DFT results

cotunnite-type F2Mn (Pnma), (001) slab, 10.3 Å slab; r²SCAN (remark: not the ground state; doubtful: the cells may differ in a second way, such as a distortion that only some of them made, so their differences needn't come from the stated change); EA: 3.44 eV
Ni4O5Zn (Immm), (001) slab, 14.6 Å slab; PBEsol+DMFT (remark: not the ground state); largest long-lived d-shell local moment in the paramagnetic state: 1.908 μ_B; highest instantaneous on-site magnetic moment of the d electrons: 1.933 μ_B
V3Cu2 (I4/mmm), Zn substituting for Cu, 1 in 10; GGA-PBEsol; D(E) averaged from about 0.4 eV below to about 0.4 eV above EF: 0.753 states/eV per atom
SrAg3Al2 (P6/mmm); HSE; D(E) averaged from about 0.4 eV below to about 0.4 eV above EF: 0.399 states/eV per atom
Ag3AsO4 (R3c), hydrogen on the oxygen site (HO) (1-fold site), 1 of 16 replaced; MACE-MPA-0 (machine-learned potential); ΔE_sub: 2.28 eV
Cu2In2Sb (C2/m), (100) slab, 12.8 Å slab; r²SCAN (remark: doubtful: it includes the strain energy of another functional's geometry); surface energy: 0.53 J/m2
Co4FeGe, (100) slab, roughly 15 angstroms thick, using the ordered phase's crystallographic axes, outermost cobalt atoms replaced by platinum; GGA-PBEsol; work function: 5.19 eV
LiCd2GaS4 (I-42m), neutral Ga vacancy, 32-atom cell; PBEsol+SOC (remark: doubtful); total spin moment per cell: 0.040 μ_B; max. atomic spin moment ms: 0.011 μ_B
FeIrPt6 (C2/m), Co substituting for Fe, 1 in 4; HISS; D(E) averaged from about 0.4 eV below to about 0.4 eV above EF: 0.429 states/eV per atom; spin polarization near the Fermi level: -5.81 %; total spin moment per cell: 20.76 μ_B; max. atomic spin moment ms: 3.883 μ_B
F5KNaNbO (P4/nmm), neutral sodium-site vacancy (VNa), 36 atoms per supercell; r²SCAN; mean outward displacement of first-shell atoms from the defect site: 0.057 Å; largest host-atom relaxation distance: 0.191 Å
ordered Cd0.25Zn0.5Hg0.25Se (I-4); DFT-LDA; isotropic aggregate VP: 3.768 km/s; transverse wave speed cT in a polycrystalline solid: 1.704 km/s; ΘD (elastic): 196.0 K
S2Ta, ultrathin sheet; HSE; D(E) averaged from about 0.4 eV below to about 0.4 eV above EF: 0.370 states/eV per atom
ordered Hf0.5Ti0.5SSe (P2/m), neutral selenium-site vacancy (VSe), 24 atoms per supercell; r2SCAN+D3(BJ); mean outward displacement of first-shell atoms from the defect site: 0.317 Å; largest host-atom relaxation distance: 0.352 Å
Si2TaZr2 (P4/mbm); r²SCAN; incompressibility: 165 GPa
MoN2Zr (Pnma), (010) slab, 6.1 Å slab; HSE; work function: 3.66 eV
CoGa2Ti6 (P-62m), neutral titanium-site vacancy (VTi) (14-fold site), 27-atom supercell, referenced to the pure elements; r²SCAN; formation enthalpy: 2.96 eV
Ba2ThAg2Se5 (C2/m), (100) surface, 19.0 Å film; r²SCAN; EA: 3.04 eV
Co4Rh3 (R3m), (11-20) slab, 6.5 Å slab; GGA-PBEsol; D(E) averaged from about 0.2 eV below to about 0.2 eV above EF: 1.421 states/eV per atom; spin polarization near the Fermi level: -22.52 %; max. atomic spin moment ms: 1.963 μ_B
MoPt4Si6V (Pm), neutral silicon-site vacancy (v_Si) (site 1 of 6), 24-atom supercell, referenced to the pure elements; HSE (remark: doubtful: it includes the strain energy of another functional's geometry); formation enthalpy: 3.25 eV
GaIn5S3Se3 (Cm), ultrathin sheet, N = 2 layers; r2SCAN+D3(BJ) (remark: doubtful); EA: 4.42 eV
Li2PbS2Se2Sn (C2), tellurium on the sulfur site (TeS), 1 of 8 replaced; TASK; computed widest DOS gap near the Fermi level EF: 2.473 eV; computed occupied-unoccupied gap: 2.473 eV
BeCdSe2 (I-42d); PET-OMat-S (machine-learned potential); lowest zone-center optical phonon frequency (negative if imaginary): 65.87 cm^-1
Mg7Sb (P-6m2), silver on the magnesium site (AgMg) (site 2 of 3), 1 of 42 replaced; mBEEF (remark: doubtful); D(E) averaged from about 0.4 eV below to about 0.4 eV above EF: 0.356 states/eV per atom
BaMg2Ge2 (I4/mmm), Li substituting for Mg, 1 in 10; optB88-vdW; D(E) averaged from about 0.4 eV below to about 0.4 eV above EF: 0.308 states/eV per atom